r²SCAN gives Ta replacing La in GeLa₂MgO₆ in R3̄ (1/6 substitution) (remark: doubtful) a substitution energy E_sub of 4.74 eV.

RS-DDH gives Sb replacing Sn in S₃SnSr in R3̄ (1/6 substitution) (remark: doubtful: the run may have ended in a false, metastable or unconverged electronic or spin state) a theoretical widest DOS gap near the Fermi level EF of 1.072 eV, a theoretical HOMO-LUMO gap of 0.000 eV, a net magnetic moment of the simulation cell (spin only) of 0.500 Bohr magnetons and a maximum local spin moment of 0.098 Bohr magnetons.

MS1 gives GaSbS2 in R-3m a theoretical energy gap of 0.00 eV.

GGA-PBEsol predicts that P replacing O (next to 6 Ba) in Ba₃NiO₄ in R3̄c (1/16 substitution) has a net magnetic moment of the simulation cell (spin only) of 7 Bohr magnetons and a maximum local spin moment of 1.246 Bohr magnetons.

r²SCAN gives Mo substituting for Si (site 5 of 5) in 15R-SiC in R3m (5% Mo) a net magnetic moment of the simulation cell (spin only) of 2 Bohr magnetons.

r²SCAN predicts that Si replacing Tl in AuS₂Tl in P4/mbm (1/8 substitution) has an a-axis lattice constant of 7.455 Å, a cell length c of 3.490 Å, a doped-site bond distance d_avg, averaged over the 14 nearest neighbours of 3.335 Å and a volumetric strain based on volume per atom of -3.786 %.

rev-vdW-DF2 gives IrRu₅Si₄Ta₂ in I4/mmm a volume per atom of 13.7 A^3/atom.

GGA-PBEsol gives FNiO₂ (110) in C222₁ (t_film = 7.9 Å) a total magnetic moment per atom of 0.22 μ_B/atom.